DFT results

wurtzite AlN alloyed with Zn and Zr at 16.7% and 16.7% of the cation sites, respectively, (0001) film at +3% biaxial strain, one quasi-random Al32Zn8Zr8N48 cell by r²SCAN (remark: not checked against measurements) => static dielectric constant perpendicular to c at fixed strain 10.76, static dielectric constant along c at fixed strain 15.71
InGaZnO₄ (amorphous, low density, 4.75 g/cm³), O atom (bonded to 1 In, 1 Ga and 1 Zn; 3.22 Å from the defect) at an O vacancy holding two H (charge 0; as two H on metals; the missing O was bonded to 2 In and 1 Ga; nearest metals Ga at 1.7 Å, In at 2.0 Å, In at 2.4 Å, Ga at 3.3 Å and Zn at 3.8 Å) by LAK on r²SCAN geometries (remark: such values missed their lab check; a learned potential made the glass) => ¹⁷O quadrupolar coupling constant C_Q 4.35 MHz
CH₂CH_ad → C₂H₂_ad + H_ad on TiSi₂(021) (C49 phase, Si termination, axes b > c > a) by harmonic transition-state theory on optB88-vdW//rev-vdW-DF2 (remark: the same calculation in rev-vdW-DF2 missed its lab check on barriers) => base-10 logarithm of the forward reaction rate constant in s⁻¹ at 200 °C 5.6, base-10 logarithm of the forward reaction rate constant in s⁻¹ at 300 °C 6.8, base-10 logarithm of the forward reaction rate constant in s⁻¹ at 400 °C 7.7, log10 of the reverse rate coefficient in s⁻¹ per surface site at 300 °C, for unit coverages of the reacting species 7.9
CN/α-cristobalite SiO₂(101), single-silanol density 4.9 nm⁻², coverage 0.61 per nm², intact by r²SCAN+rVV10 (remark: at best metastable, as a reacted form is lower in r2SCAN+rVV10) => net Bader charge of the adsorbate -0.18 e, vacuum level shift upon adsorption 0.19 eV, absolute value of the Hirshfeld magnetic moment on the adsorbate 0.72 μB
CH4 adsorbed on Si(100)-(2×1), with one H on each dimer atom, coverage 0.85 per nm², intact by r²SCAN+rVV10 => net Bader charge of the adsorbate -0.01 e, vacuum level shift upon adsorption -0.04 eV
adsorbed copper cluster of 6 atoms on clean TiC(100), unreacted with the surface by RPBE (remark: the same calculation in r2SCAN+rVV10 missed its lab check) => energy of the heaped or upright form less the flat-lying form 0.00 eV
Heusler Cu₂ZrAl, r2SCAN structure by LAK => G/A (ballistic) across (001) 0.558 ×10¹⁵ S/m², G/A (ballistic) across (110) 0.598 ×10¹⁵ S/m², G/A (ballistic) across (111) 0.636 ×10¹⁵ S/m²
CH₃ overlayer on Rh(211), 1.07 nm² cell by RPBE//rev-vdW-DF2 (remark: the surface itself rearranges; at best metastable in rev-vdW-DF2) => average chemisorption or physisorption energy per adsorbate at 14.1 per nm², negative if bound -0.68 eV
reaction AlH3(N(CH3)3)* → AlH3* + N(CH3)3* on Al-terminated RuAl(100) precovered with 14.9 Al per nm², 1.07 nm² cell by r²SCAN+rVV10//rev-vdW-DF2 (remark: the same calculation in rev-vdW-DF2 missed its lab check on clean surfaces' barriers; the barrier may be far too high, as the path may not begin at the reactant's lowest pose; the layer is metastable; only an estimate, as no saddle converged) => Ea,app (from the gas-phase reactant) -0.56 eV, ΔΔE_TS (covered − clean, each vs. gas phase) 0.88 eV
interstitial-type H defect near the interface of a monoclinic ZrO₂(001) layer on non-crystalline SiO₂, 4.7 Å into the monoclinic ZrO2 from interface 1, bonded to 1 O at charge +1, bonded to 3 Zr at charge -1 by r²SCAN (remark: one site in one model; shallow levels aren't counted) => favoured charge state with the Fermi level at the valence band edge of monoclinic ZrO₂ 1 e, stable q for EF = CBM of monoclinic ZrO₂ -1 e
aqueous cleavage of the Si-H bond of Si(OSiH3)(SiH3)(OH)-H (a cluster model of silicon with oxygen) by F⁻, 3 further explicit waters, etchant at 1 mol/L, associative path by PBE0-D3(BJ)/SMD//B3LYP-D4 (remark: this method missed its lab check) => free energy of the pre-reaction complex with respect to the isolated reactants at 25 °C 23.1 kJ/mol, Gibbs free energy of the first transition state (Si-F bond formation) relative to the separated reactants at 25 °C 41.2 kJ/mol, Gibbs free energy of the intermediate (adduct) relative to the separated reactants at 25 °C 26.8 kJ/mol, relative Gibbs free energy of transition state 2 at 25 °C (Si–H bond cleavage plus 2 H transfers, separated reactants = 0) 61.9 kJ/mol, G_rel of the product complex (25 °C, reference: infinitely separated reactants) -62.5 kJ/mol
free-standing HfO₂ slab (parent phase: monoclinic P21/c, orientation: (1̄11), cation layers: 6), 2×1 cell, bare by one-shot HSE06 on r²SCAN+rVV10 orbitals and geometries (remark: not checked against measurements; the k-mesh can miss a band edge) => two-surface average ionization energy (IE) 7.60 eV, EA (average of both surfaces) 2.20 eV, calculated electronic band gap (counting any surface states) 5.40 eV